Computed values

Calculations on an O atom (bonded to 1 In, 1 Ga and 1 Zn; 3.51 Å from the defect) at interstitial H (charge -1; as a hydroxyl; nearest metals Ga at 2.6 Å, Ga at 2.6 Å, Zn at 3.1 Å, Zn at 3.1 Å and Zn at 3.2 Å) in amorphous InGaZnO4 (cooled at 3 K/ps) with r2SCAN (remark: not checked against measurements; a learned potential made the glass; metals trap two of the electrons, and in HSE06 such forms are almost never as stable as charge +1; includes a lasting rearrangement of the glass; without the cell's charged background, about 0.2 eV higher per unit of positive charge; with the core hole its sign may differ) yield an initial-state O 1s binding-energy shift (relative to its element's mean in the defect-free film) of -0.19 eV and an initial-state O 1s binding-energy shift (relative to the same atom without the defect) of 0.29 eV.
With RPBE//r2SCAN+rVV10, we obtain for the reaction HfCl2* + 2 F* → Hf vacancy + HfF2Cl2(g) at a top Hf atom (originally bonded to 5 F and 1 O) on non-crystalline HfO2 with 6.7 F atoms per square nanometre (1.19 nm² slab cell) (remark: not checked against measurements; a state may be metastable; one patch of a glass that a learned potential made; the surface is metastable, as it has a lower form) a desorption energy of the etch product of 1.17 eV.
With HSE06-D3(BJ)//r2SCAN+rVV10, we obtain for the etch step (*O)3Si(NH2) + HCl(g) → (*O)2SiCl(NH2) + *OH (HCl breaking the Si-O back bond) on α-cristobalite SiO2(101) surface with 4.9 single silanols/nm² (A_cell = 1.63 nm²) (remark: not checked against measurements) an adsorption energy before reaction (negative if bound) of -0.40 eV, a reaction energy (from the separated reactants to the product) of 1.00 eV and a reaction energy (from the separated reactants to the product, at the best site found) of 0.07 eV.
With r2SCAN+rVV10, we obtain for the reaction NH3(g) → N(surface) + 3/2 H2(g) on N/Ru(0001) with 1.3 N atoms nm⁻² adsorbed on the originally clean surface (0.76 nm² slab cell) (remark: this method missed its lab check) a mean reaction energy (from zero up to this coverage) of -0.43 eV.
Calculations on the Al(Si) defect in diamond cubic Si with HSE06 (remark: not checked against measurements) yield a highest stable charge of 0.00 e and a lowest stable charge of -1 e.